compound & space group & method & result \\
\hline
Ba2TiPoO6 & Fm-3m & HSE & calculated minimum direct band gap 3.37 eV; calculated band gap with SOC 2.55 eV; calculated minimum vertical band gap in the presence of SOC 2.55 eV \\
MnBiCa$_2$O$_6$ & Cmc2$_1$ & HSE & calculated minimum direct band gap 3.09 eV; calculated band gap with SOC 3.01 eV \\